First-principles data

Within r²SCAN+D3(BJ), C2H6Hg (P21/c) is found to have a volume of 10.5 Å³/atom.
Within DFT-r2SCAN, CsRbOsO4 (C2) is found to have a volume of 26.8 Å³/atom.
BaCdZn2 (R3m) was studied in DFT-HSE06 (remark: without LO-TO splitting), where its highest zone-center phonon frequency equals 152 cm-1.
Within PBEsol+SOC, Np (P4/nmm, tetragonal) ((001) in-plane biaxial strain of +3.6%) is found to have a density of states within about 0.2 eV of the Fermi level of 3.158 states/eV per atom and a mean Fermi velocity of 1.318 10⁵ m/s.
ZnSnSSe (P63mc, hexagonal) ((0001) in-plane biaxial strain of -1%) was studied in r²SCAN+rVV10, where its mean electron effective mass equals 0.44 m_e.
ThZrTiO6 (Cm, monoclinic) was studied in DFT-HSE06, where its calculated band gap equals 5.02 eV.
Within DFT-r2SCAN, Rb2Sb2OSe3 (P1, triclinic) is found to have a formation energy of -1.00 eV/atom.
FeBr4 (I-42m, tetragonal) was studied in rVV10, where its bulk modulus equals 15 GPa.
Within DFT-PBEsol, Cr2Fe3Co2 (Cm) is found to have a formation energy of 0.09 eV/atom.
Within HSEsol, SnSi2O6 (C2, monoclinic) is found to have a calculated band gap of 5.13 eV.
LaIr2Sn2 (I4/mmm, tetragonal) was studied in SCAN (remark: doubtful: it includes the strain energy of another functional's geometry), where its formation energy equals -0.57 eV/atom.
Within vdW-DF-cx, HfTaV2Ge2 (P4mm, tetragonal) is found to have a calculated band gap of 0.00 eV.